Computed values

CaI4Li2 in C2/m, (110) face, 13.0 Å film by r2SCAN meta-GGA -> electron affinity (EA) 2.4 eV
Al2O6Sr3 in I4/mmm, (101) face, 11.0 Å film by DFT (PBEsol) -> electron affinity (EA) 2.2 eV
Al2AsIn3N4 in R3m, (11-20) face, 5.3 Å film by DFT (PBEsol) -> electron affinity (EA) 4.6 eV
TaVMo2O11 in R3m, sheet, 2 layers by vdW-DF-C09 (remark: doubtful) -> electron affinity (EA) 7.5 eV
AgSScSe2Sr in Cmcm, (110) face, 3.8 Å film by HISS -> electron affinity (EA) 3.1 eV
Rh2S3 in Pbcn, (010) face, 6.0 Å film by HISS -> electron affinity (EA) 5.4 eV
NaNdO2 in I4_1/amd, (001) face, 5.3 Å film by HSE06 hybrid DFT (remark: doubtful) -> electron affinity (EA) 1.1 eV
CdCu2GeS3Se in Cm, (010) face, 11.7 Å film by mBEEF -> electron affinity (EA) 4.6 eV
Se2Si in P-4m2, 2D sheet, 3 layers by HSE06+D3 -> electron affinity (EA) 3.4 eV
ordered Ge0.75Si0.25 in P2_1/m, (010) face, 11.8 Å film, hydrogen-capped by sX-LDA -> electron affinity (EA) 3.5 eV
CdPb3S5Sn in R3m, (11-20) face, 8.2 Å film by mBEEF -> electron affinity (EA) 3.2 eV
ordered GaTe0.5S0.5 in C2/m, 2D sheet, 2 layers by r²SCAN+D3(BJ) -> electron affinity (EA) 4.0 eV
Na3GaI4 in I4/mmm, (100) surface, 9.6 Å film by r2SCAN meta-GGA -> electron affinity (EA) 2.4 eV
CaCuBi in Pnma, (010) surface, 6.9 Å film by HISS -> electron affinity (EA) 3.6 eV
BeZnSe2 in Pmn21, (010) surface, 7.6 Å film by HSEsol -> electron affinity (EA) 2.7 eV
LiCN4H2O, 2D sheet by vdW-DF3-opt2 -> electron affinity (EA) 1.7 eV
GeS2Se2Sn in Cm, 2D sheet, 1 layer by HSE06+D3 (remark: doubtful) -> electron affinity (EA) 5.2 eV
CsFS2Th in P2_1/m, (010) face, 10.4 Å film by SOGGA -> electron affinity (EA) 2.3 eV
Sn2PtS5Se in Cm, sheet, 1 layer by r²SCAN+D3(BJ) (remark: doubtful) -> electron affinity (EA) 4.8 eV
Cl5Cs2IrO in Cmcm, (001) face, 4.3 Å film by r2SCAN meta-GGA -> electron affinity (EA) 5.1 eV
Pb4S3Se2Sn in Imm2, (010) face, 11.9 Å film by DFT (PBEsol) -> electron affinity (EA) 3.5 eV
Pb3S2Se4Sn3 in P-3m1, (10-10) face, 10.9 Å film by r²SCAN+rVV10 -> electron affinity (EA) 4.1 eV
Hg2S3Zn in Cmc2_1, (010) face, 10.5 Å film by DFT (PBEsol) -> electron affinity (EA) 4.8 eV
Ag2GeTe3 in Cmc21, (010) surface, 3.8 Å film by HSE06 hybrid DFT -> electron affinity (EA) 3.7 eV
CdHg2Se5Zn2 in I-4m2, (100) face, 8.3 Å film by HISS -> electron affinity (EA) 4.2 eV
Br5Fr2NbSe in I4mm, (100) face, 3.8 Å film by HSE06 hybrid DFT -> electron affinity (EA) 4.0 eV
Bi2I2STe, neutral S_Te in a sheet, 36-atom cell by MS-B86bl (remark: doubtful) -> electron affinity (EA) 4.5 eV
Ag2As2Si in I-42d, (110) face, 7.2 Å film by r²SCAN+D3(BJ)-ATM -> electron affinity (EA) 4.0 eV
UO2Br in Cmcm, sheet, 1 layer by r²SCAN+D3(BJ) -> electron affinity (EA) 5.7 eV
CdPb2S3 in Immm, (001) face, 12.1 Å film by MGGAC -> electron affinity (EA) 3.2 eV
SrAs in P-6m2, (11-20) surface, 14.4 Å film by r²SCAN+SOC -> electron affinity (EA) 2.4 eV
BiSeBr in P63mc, sheet, 3 layers by r²SCAN+D3(BJ) (remark: doubtful) -> electron affinity (EA) 5.6 eV